O substituting for N in a stack of amorphous HfO₂ sandwiched between TiN(001) electrodes, in the electrode, 4.2 Å from interface 1, coordinated by 6 Ti, 8.6×10¹³ cm⁻²
functional: LAK
remark: one site in one model
Bader charge of the O atom: -1.48 e